DFT results

PBEsol gives a Ni-for-Fe substitution in Pt2FeTa (P4/mmm, no. 123) (on 1 of 8 sublattice sites) a DOS within ~0.4 eV of EF of 0.567 states/eV per atom, an electron spin polarization in an energy window around EF of -42.83 %, a total magnetization of the cell of 5.434 μ_B and a maximum local spin moment of 1.202 μ_B.
OFR2 predicts that a neutral Au-on-Ga antisite in SrMg2AuGa (I4mm) (25-atom cell, from the pure elements) (remark: doubtful: it includes the strain energy of another functional's geometry) has a formation energy of -0.70 eV.